DFT results

At the PBE level, a neutral H interstitial in PtPd3Ge4 (space group Pm) (32-atom cell) shows a density of states within about 0.4 eV of the Fermi level of 0.305 states/eV per atom.

According to revPBE, a substitutional Au atom (Au_Pt) in fcc Pt (sublattice concentration 1/27) (remark: doubtful) has a density of states within about 0.4 eV of the Fermi level of 1.508 states/eV per atom.

According to LDA, a Hf-on-Y substitution (Hf_Y) in AuCu3-type YSn3 (12.5% Hf doping) has a density of states within about 0.4 eV of the Fermi level of 0.504 states/eV per atom.

At the r2SCAN level, ordered Hf0.5Ti0.5 (space group Cm) shows a density of states within about 0.4 eV of the Fermi level of 0.979 states/eV per atom.

At the r2SCAN level, intermetallic Ta2Mo (space group Fmmm) shows a density of states within about 0.4 eV of the Fermi level of 0.849 states/eV per atom.

According to PBEsol, a Sn-on-Al substitution (Sn_Al) (site 2 of 2) in Al4Zr2C5 (aluminum zirconium carbide) (space group R-3m) (8.33% Sn doping) has a density of states within about 0.4 eV of the Fermi level of 0.148 states/eV per atom.

According to r2SCAN, a Ga-on-Si substitution (Ga_Si) (next to 2 Ge and 2 Si) in Si2CGe (space group Pmm2) (sublattice concentration 1/16) has a density of states within about 0.4 eV of the Fermi level of 0.185 states/eV per atom.

According to PBE, a Pd-on-Pt substitution (Pd_Pt) (next to 4 Ge, 4 Pt and 2 Si) in Pt3NiSiGe3 (space group Pm) (8.33% Pd doping) has a density of states within about 0.4 eV of the Fermi level of 0.331 states/eV per atom.

At the PBEsol level, a Ge-on-In substitution (Ge_In) (site 3 of 3) in intermetallic PtHgIn (space group P3m1) (sublattice concentration 1/12) shows a density of states within about 0.4 eV of the Fermi level of 0.370 states/eV per atom.

According to RPBE, Ga substituting for Sn (3-fold site) in Sn2Si3C2Ge3 (space group Cm) (1 in 6) has a density of states within about 0.4 eV of the Fermi level of 0.135 states/eV per atom.

At the r2SCAN level, intermetallic ZrHg3 (space group Pm-3m) (remark: doubtful) shows a density of states within about 0.4 eV of the Fermi level of 0.714 states/eV per atom.

At the GFN1-xTB (tight binding) level, a neutral S-on-Se antisite (S_Se) (site 1 of 3) in ordered NbS0.5Se1.5 (space group P-6m2) (36-atom simulation cell) shows a density of states within about 0.4 eV of the Fermi level of 1.064 states/eV per atom.

At the PBE level, ordered FeS0.5Se0.5 (space group P4/nmm) (with +1.5% equibiaxial strain applied parallel to (001)) (remark: doubtful) shows a density of states within about 0.4 eV of the Fermi level of 0.690 states/eV per atom.

According to PBE, SrHfRu2Si2 (strontium hafnium ruthenium silicide) (space group P4mm) has a density of states within about 0.4 eV of the Fermi level of 0.659 states/eV per atom.

At the r2SCAN+D3(BJ) level, a neutral Te-on-Se antisite (Te_Se) (site 4 of 4) in Pt3TeSSe4 (space group Cm) (27-atom simulation cell) shows a density of states within about 0.4 eV of the Fermi level of 0.211 states/eV per atom.

According to LDA, a neutral vacancy on the Cd sublattice (V_Cd) in intermetallic YPtCd (space group I4mm) (27-atom simulation cell) has a density of states within about 0.4 eV of the Fermi level of 0.401 states/eV per atom.

According to PBEsol, a neutral Ti-on-Al antisite (Ti_Al) (site 1 of 8) in intermetallic Ti3MoAl8 (space group Imm2) (24-atom simulation cell) has a density of states within about 0.4 eV of the Fermi level of 0.583 states/eV per atom.

At the SCAN level, As substituting for Te in InGaTe2 (space group R-3m) (25% As) shows a density of states within about 0.4 eV of the Fermi level of 0.284 states/eV per atom.

According to PBEsol, a Mo-on-Hf substitution (Mo_Hf) (next to 2 C and 4 N) in Hf4CN3 (space group Cmmm) (sublattice concentration 1/16) has a density of states within about 0.4 eV of the Fermi level of 0.260 states/eV per atom.

At the PBE level, an ultrathin sheet of ordered SnTe1.5Se0.5 shows a density of states within about 0.4 eV of the Fermi level of 0.361 states/eV per atom.

According to PBEsol, a neutral vacancy on the W sublattice (V_W) (next to 1 Ge and 9 Si) in W3GeSi5 (space group Fmm2) (27-atom simulation cell) has a density of states within about 0.4 eV of the Fermi level of 0.177 states/eV per atom.

According to optB88-vdW, Pt10In2AsP (space group Pmmm) has a density of states within about 0.4 eV of the Fermi level of 0.225 states/eV per atom.

At the LDA level, a neutral vacancy on the S sublattice (V_S) (site 3 of 3) in NbWS3Se (space group P3m1) (24-atom supercell at +2% (0001) epitaxial strain) (remark: doubtful) shows a density of states within about 0.4 eV of the Fermi level of 0.476 states/eV per atom.

According to RPBE, a neutral Be vacancy in Be2YNbSi2 (space group P-3m1) (24-atom cell) has a density of states within about 0.4 eV of the Fermi level of 0.283 states/eV per atom.

At the AM05 level, intermetallic Fe5Co4Pd (space group P4/mmm) shows a density of states within about 0.4 eV of the Fermi level of 0.865 states/eV per atom, a spin polarisation near the Fermi level of -64.00 % and a largest spin moment on one atom of 2.895 μB.

According to r2SCAN, a Bi-on-Mo substitution (Bi_Mo) in CrMoCN (space group P3m1) (sublattice concentration 1/9) has a density of states within about 0.4 eV of the Fermi level of 0.499 states/eV per atom, a spin polarisation near the Fermi level of 16.15 %, a net spin moment of the cell of 8.534 μB and a largest spin moment on one atom of 1.987 μB.

According to SCAN, intermetallic Hf4Sn3 (space group P6/mmm) has a density of states within about 0.4 eV of the Fermi level of 0.572 states/eV per atom.

At the BLYP level, cubic Laves phase Be2Cu shows a density of states within about 0.4 eV of the Fermi level of 0.167 states/eV per atom.

At the optB86b-vdW level, Ni5Pd3Si2Ge6 (space group Pm) shows a density of states within about 0.4 eV of the Fermi level of 0.321 states/eV per atom.

According to rev-vdW-DF2, PdSe2 (palladium selenide) (space group Pbca) has a density of states within about 0.4 eV of the Fermi level of 0.570 states/eV per atom.

At the PBE level, intermetallic NiAl2 (space group P-3m1) shows a density of states within about 0.4 eV of the Fermi level of 0.435 states/eV per atom.

According to PBEsol, a neutral Ti vacancy (site 2 of 2) in HfTiSi3Ge (space group Cm) (24-atom cell) has a density of states within about 0.4 eV of the Fermi level of 0.299 states/eV per atom.